| crystal | space group | system | functional | remark | result |
|---|---|---|---|---|---|
| amorphous InGaZnO_x (In/Ga/Zn molar ratio 1/4/1) | - | O atom (bonded to 1 In, 1 Ga and 1 Zn; 3.08 Å from the defect) at interstitial H (charge +1; as a hydroxyl; nearest metals In at 2.5 Å, In at 2.7 Å, Ga at 3.0 Å, In at 3.2 Å and In at 3.3 Å) | LAK on r²SCAN geometries | such values missed their lab check; a learned potential made the glass | quadrupole coupling C_Q of ¹⁷O 4.88 MHz |
| substitution step from [MoOF4(H2O)]⁻ to [MoF5(OH)]⁻ in water (HF consumed, H2O released) | - | - | ωB97M-V/C-PCM//B3LYP-D4 with no outer waters | not checked against measurements, and ωB97M-V/SMD's mean absolute error on binding constants is 8.1 log units | log10 of the equilibrium constant at 25 °C -9.7 |
| hydrogen-passivated germanium (110) surface | - | reaction SiH2Cl2(g) + H* → SiHCl2* + H2(g) (exchange with a surface group; the two bonds swap partners) at a surface Ge atom, surface supercell of 1.36 nm² | transition-state theory on RPBE//r²SCAN+rVV10 | not checked against measurements | log10 of the rate of crossing the barrier in s⁻¹ (from the gas at 1 Torr, per free site, 300 °C) -20.4; log10 of the rate of crossing the barrier in s⁻¹ (from the gas at 1 Torr, per free site, 400 °C) -17.1; log10 of the rate of crossing the barrier in s⁻¹ (from the gas at 1 Torr, per free site, 500 °C) -14.6 |
| indium zinc oxide (amorphous, 1 In per 3 Zn) | - | Zn atom (bonded to 4 O and 1 H; to 5 O without the defect; 1.92 Å from the defect) at interstitial H (charge -1; as H on metal; nearest metals Zn at 1.6 Å, Zn at 1.9 Å, In at 2.7 Å, Zn at 2.9 Å and Zn at 2.9 Å) | r²SCAN | not checked against measurements; a learned potential made the glass; usually not the lowest form at this charge; includes a lasting rearrangement of the glass; without the cell's charged background, about 0.2 eV higher per unit of positive charge; with the core hole its sign may differ | initial-state Zn 1s binding-energy shift (relative to its element's mean in the defect-free film) 0.35 eV; initial-state Zn 1s binding-energy shift (relative to the same atom without the defect) 0.15 eV |
| Ta(NtBu)(NEt2)3 adsorbed on TiN(111), with a full layer of NH in the places of the next N | - | molecularly adsorbed at 0.68 per nm² | vdW-DF2 | not checked against measurements; an idealized termination | adsorption energy (negative if bound) -0.97 eV |
| Al5W | P6322 | - | r²SCAN | - | lattice constant a 4.8692 Å; lattice constant c 8.8337 Å |
| isolated system of one neutral neon atom and one neutral copper atom | - | ΔE = E_pair − ΣE_atom, lowest electronic state identified | scalar-relativistic LDA | not checked against measurements | interaction energy (1 Å apart) 41.77 eV; interaction energy (1.1 Å apart) 24.63 eV; interaction energy (1.2 Å apart) 14.47 eV; interaction energy (1.3 Å apart) 8.498 eV; interaction energy (1.4 Å apart) 5.013 eV; interaction energy (1.5 Å apart) 2.979 eV |
| non-crystalline HfO2 carrying 6.7 OH per nm² of surface | - | F atom (bonded to Cl, and to Hf of the surface) of intact adsorbed ClF3, areal coverage of 0.84 per square nanometer | PBEsol ΔSCF on r²SCAN+rVV10 geometries | its lab check passed, but had no case like this; one small patch, and a learned potential made the glass; at best metastable, as a reacted form is lower; less sure, as electrons probably drifted into a level that the hole pulls down | core-level F 1s binding energy (from the vacuum level of the adsorbate-free surface, calibrated to one measured line) 689.08 eV |
| InGaZnO4 with an amorphous structure | - | O atom (bonded to 1 Ga and 3 Zn; 2.81 Å from the defect) at an O vacancy (charge +2; the missing O was bonded to 2 Ga and 1 Zn; nearest metals Ga at 2.1 Å, Zn at 2.2 Å, Ga at 2.6 Å, Zn at 3.0 Å and In at 3.2 Å) | r²SCAN | not checked against measurements; a learned potential made the glass; without the cell's charged background, about 0.2 eV higher per unit of positive charge; with the core hole its sign may differ | initial-state O 1s binding-energy shift (relative to its element's mean in the defect-free film) 0.48 eV; initial-state O 1s binding-energy shift (relative to the same atom without the defect) 0.23 eV |
| hexagonal titanium silicon carbide (Ti3SiC2) | P6_3/mmc | interstitial W (W_{i}) | r²SCAN | not checked against measurements | solution energy (against bulk W) 2.65 eV |
| an isolated pair of neutral Rb and Bi atoms | - | lowest electronic state found, relative to the separate atoms | scalar-relativistic ωB97M-V | not checked against measurements; lacks spin-orbit coupling, which matters here | interaction energy (1.1 Å apart) 191.9 eV; interaction energy (1.2 Å apart) 130.3 eV; interaction energy (1.3 Å apart) 89.93 eV; interaction energy (1.4 Å apart) 62.63 eV; interaction energy (1.5 Å apart) 43.81 eV; interaction energy (1.6 Å apart) 30.70 eV |
| polar orthorhombic (Pca21) Hf0.5Zr0.5O2 with W on 6.25% of the cation sites and compensating vacancies on 3.12% of the cation sites | - | stress-free, one quasi-random Zr15Hf14W2O64 cell | GGA-PBEsol | not checked against measurements | Hill bulk modulus 185 GPa; Hill shear modulus 98 GPa |
| gas-phase dissociation SnCl3(acac)⁺ → SnCl3⁺ + acac | - | acac: acetylacetonato | ωB97M-V//ωB97X-D3(BJ) | not checked against measurements | dissociation energy at 0 K 2.82 eV |
| non-crystalline TiO2 with 4.1 surface OH groups per square nanometer | - | reaction O-H* + Hf(MeCp)2Me(OMe) → O-Hf(MeCp)2Me* + MeOH (Hf(MeCp)2Me(OMe) = methoxo(methyl)bis(methylcyclopentadienyl)hafnium), supercell area of 1.46 nm² | r²SCAN+rVV10 | one patch of a glass that a learned potential made | H-O distance at the transition state (a bond that the reaction forms) 1.23 Å; Hf-O distance at the transition state (a bond that the reaction forms) 2.61 Å; O-H distance at the transition state (a bond that the reaction breaks) 1.16 Å; Hf-O distance at the transition state (a bond that the reaction breaks) 2.10 Å; lower bound on the transition state's imaginary frequency 447 cm-1; zero-point correction to the transition-state energy (relative to the separated reactants) -0.01 eV |
| gas-phase dissociative electron attachment e⁻ + Si(OMe)3(OCH2CF3) → Si(OMe)2(OCH2CF3) + OCH3⁻ | - | - | PBE0-D3(BJ)//ωB97X-D3(BJ) | not checked against measurements | thermochemical threshold energy at 0 K 3.67 eV |
| Cu(111) with a single adatom | - | reaction Cu(Me2amd)* + H(Me2amd)(g) → Cu(Me2amd)2* + 0.5 H2(g) (Me2amd = N,N'-dimethylacetamidinate) at the added Cu atom (originally bonded to 3 Cu), cell area 1.37 nm² | rev-vdW-DF2//r²SCAN+rVV10 | not checked against measurements | reaction energy of the ligand's uptake -1.13 eV |